Computed values

optB88-vdW run on HgGe2S2 (R-3m, #166) (remark: doubtful: it includes the strain energy of another functional's geometry) finished: formation energy from the elements = -0.31 eV/atom
MACE-MPA-0 (machine-learned potential) run on BiInTe2 (Cm, #8) finished: K_0 = 26 GPa
r²SCAN+rVV10 run on InSb2O4Br (P4/mmm, #123), neutral V(Br) defect, 32-atom cell (remark: doubtful) finished: total magnetization of the cell = 0.076 μB, maximum spin magnetic moment on a single atom = 0.002 μB
r2SCAN meta-GGA run on TiMo3Se8 (P-6m2), neutral H interstitial, 36-atom cell, from the pure elements (remark: doubtful: it includes the strain energy of another functional's geometry) finished: defect formation energy = 0.11 eV
rMS-RPBEl run on TaPd2Cu (P4/mmm), (110) surface, 4.0 Å film finished: calculated energy band gap = 0.00 eV
DFT (PBEsol) run on ZnFe4W (F-43m, #216), Au(Fe) defect, 1 in 16 finished: energy of substitution = 1.58 eV
r2SCAN meta-GGA run on Nb4Ta2CN5 (Pmm2, #25), Sb(Ta) defect (next to 6 N), 1 in 8 finished: electronic DOS in a window of about ±0.4 eV centered on the Fermi energy = 0.286 states/eV per atom
DFT (PBEsol) run on AgScSe2 (P-3m1, #164), (10-10)-oriented surface, 6.7 Å film finished: valence band maximum below the vacuum level = 5.38 eV
rMS-RPBEl run on ordered BaMg0.5Zn1.5Si2 (P-4m2, #115), Pb(Si) defect (site 1 of 3), 12.5% Pb (remark: doubtful) finished: electronic DOS in a window of about ±0.4 eV centered on the Fermi energy = 0.269 states/eV per atom
DFT-LDA run on ZnFeTi4 (P4/mmm, #123), (110)-oriented surface, 6.2 Å film (remark: doubtful: it includes the strain energy of another functional's geometry) finished: specific surface energy = 2.50 J m⁻²
DFT (PBEsol) run on cubic hafnium(IV) nitride (I-43d, #220), La(Hf) defect, 1 in 12 finished: energy of substitution = 3.54 eV
HSE06 hybrid DFT run on SnCd2Zn4O8 (I4/mmm, #139) finished: calculated energy band gap = 1.46 eV